Calculated properties

Task: estimate the MACE-MPA-0 (machine-learned potential) result for Pt substituting for B in Mg3BN3 (space group P63/mmc) (1 in 6).
Answer: substitution energy E_sub 3.57 eV

Q: What does DFT-LDA give for tetragonal Ca4Co4B3C (space group #107)?
A: The density of electronic states g(E) within roughly 0.4 eV on either side of the Fermi level is 0.488 states/eV per atom.

Q: What does DFT (PBEsol) give for orthorhombic BaSi (barium monosilicide) (space group #62)?
A: The density of electronic states g(E) within roughly 0.2 eV on either side of the Fermi level is 0.308 states/eV per atom.

Task: estimate the HSE06 hybrid DFT result for an As atom occupying a P lattice site in rhombohedral K4BeP2 (space group #166) (1 out of 14).
Answer: calculated maximum gap around the Fermi energy 1.785 eV and calculated E_gap (HOMO-LUMO) 1.785 eV